Computed values

Compound	Symmetry	Case	Functional	Interfacial work of adhesion to (0001)-oriented ruthenium, with both relaxation and energies from an ML potential rather than DFT [J m⁻²]
Mo3 Sc1	P4/nmm	partner: Ru(0001), face: (0 0 1)	a learned potential, on a structure that it relaxed and DFT didn't	3.57